{"formula": "bare monoclinic-phase HfO₂ (1̄11) substrate", "case": "C atom (bonded to 3 H and C) of intact adsorbed EtCOOH, at a coverage of 0.76/nm²", "xc": "r²SCAN ΔSCF on r²SCAN+rVV10 geometries", "remark": "its lab check passed, but had no case like this; at best metastable, as a reacted form is lower; a bond of the surface opens", "C 1s core-level binding energy (CLBE, from the surface's pre-adsorption vacuum level, aligned to one measured peak) [eV]": 289.84}
{"formula": "α-cristobalite SiO₂(101) with a single-silanol density of 4.9 nm⁻²", "case": "band of the Si-O stretch of OH bonded to Si (mixed with the bend of OH bonded to Si; motion of the slab's own bonds; the lower in wavenumber of 2 such; one mode per cell) at the reacting site after the step O-HfCl3* + H2O2 → O-HfCl2(OOH)* + HCl (earlier: HfCl4 binds at O-H and loses Cl as HCl), supercell cross-section 1.6 nm²", "xc": "DFT (PBEsol)", "remark": "not checked against measurements; the product may have lower forms", "infrared band strength per cell for out-of-plane polarisation [km/mol]": 41}
{"formula": "the reaction Al(CH3)Cl* → AlCl* + CH3* on Al/Cu-terminated η2-CuAl(001) (axes b < c < a)", "xc": "optB88-vdW//rev-vdW-DF2", "remark": "this method puts whole depositions too far uphill", "Δ_rE for separately adsorbed species [eV]": 0.04}
{"formula": "alumina", "sg": "R3̄c, No. 167", "case": "decohesion between adjacent (101̄4) planes, corundum structure", "xc": "r2SCAN meta-GGA", "remark": "this method missed its lab check; leaves out plastic flow and lattice trapping", "Griffith fracture toughness K_Ic (min. over crack front orientations) [MPa m^0.5]": 1.41, "Griffith K_Ic for the toughest crack-front direction [MPa m^0.5]": 1.47}
{"formula": "vacant Si site near the boundary between Si₂N₂O and a Si(001) substrate", "case": "Si side of interface 2, 3.5 Å in, site bound to 4 Si", "xc": "HSE06 hybrid DFT", "remark": "one site in one model; a nearby site is lower; a lower state of another sort isn't counted; includes a wider rearrangement of the stack; its rebonding leaves an atom further out short of a bond; not converged with the cell's size; this method missed its lab check", "U_eff (q = +1) [eV]": 0.79}
{"formula": "silicon", "case": "Zn–Cu complex (Zn_Si–Cuᵢ), μ_tot(q = 0) = 1 μB, μ_tot(q = -1) = 0 μB", "xc": "HISS", "remark": "this method missed its lab check", "acceptor ionization energy (0/-) [eV]": 0.51, "(0/-) defect level below the bottom of the conduction band [eV]": 0.92}
{"formula": "amorphous phase of In-Ga-Zn-O with 4:2:3 cation stoichiometry", "case": "O atom (bonded to 1 In and 3 Zn; 2.84 Å from the defect) at an O vacancy with one H 2.2 Å away (charge -1; as H on metal; the missing O was bonded to 1 In, 1 Ga and 2 Zn; the metals nearest to the vacant site are Zn at 1.4 Å, Ga at 1.5 Å, Zn at 2.0 Å, In at 2.4 Å and Zn at 3.4 Å)", "xc": "r2SCAN meta-GGA", "remark": "such values missed their lab check; a learned potential made the glass; it may ionize in a larger cell; metals trap two of the electrons, and in HSE06 such forms are almost never as stable as charge +1", "¹⁷O QCC (C_Q) [MHz]": 2.49, "EFG tensor asymmetry": 0.63}
{"formula": "ZnCl₂(100) (δ polymorph)", "case": "reaction ZnI* + Cl* + HI(g) → ZnI2* + HCl(g) at a top Zn atom (originally bonded to 4 Cl), 1.82 nm^2 surface supercell", "xc": "ωB97M-V//r²SCAN+rVV10", "remark": "not checked against measurements", "ΔE_uptake of the ligand [eV]": -0.19}
{"formula": "As vacancy near the pseudomorphic In₀.₅Ga₀.₅As/InP(001) interface", "case": "3.7 Å deep in In₀.₅Ga₀.₅As from interface 1, site coordinated by 2 Ga and 2 In", "xc": "HSE06 hybrid DFT", "remark": "one site in one model; shallow levels aren't counted", "stable charge state for E_F from E_V to E_C in In₀.₅Ga₀.₅As [e]": 1}
{"formula": "single Ti atom adsorbed at an A-type, square-microfaceted step of Re(0001)", "xc": "transition-state theory on PBEsol with r²SCAN+rVV10's prefactor", "remark": "the same calculation in r2SCAN+rVV10 missed its lab check on barriers", "adatom jump rate per path on the terrace at 25 °C [s⁻¹]": 1.4e+10, "adatom jump rate per path on the terrace at 100 °C [s⁻¹]": 3.9e+10}
{"formula": "zirconium disilicide", "sg": "Cmcm, No. 63", "case": "self-supporting film (orientation (110), thickness 1.19 nm), [001] transport at 300 K, 20-atomic-layer slab with two Si-terminated surfaces, each cleaved 0.37 Å above the underlying Si layer", "xc": "RPBE on rescaled r²SCAN geometries", "remark": "not checked against measurements", "width-normalised Sharvin conductance G_Sh/W [G₀/nm]": 3.88, "ballistic Landauer conductance per cross-sectional area G/A [×10¹⁵ S/m²]": 0.250, "ballistic conductance per area normalized to the bulk value": 0.657, "σ/σ_bulk in the constant relaxation time approximation with τ = τ_bulk": 0.370}
{"formula": "HCO* on (CH₃)₃CN-precovered Mo(321), 3.0 (CH₃)₃CN nm⁻²", "case": "cell cross-section 1.67 nm^2", "xc": "r²SCAN+rVV10//rev-vdW-DF2", "remark": "the same calculation in rev-vdW-DF2 missed its lab check on clean surfaces; the layer has a lower arrangement that the search missed; the search may have missed a lower arrangement of the layer; the clean surface's cell may differ in width", "change in adsorbate binding energy from the clean surface (positive = weakened, negative = strengthened) [eV]": 0.19}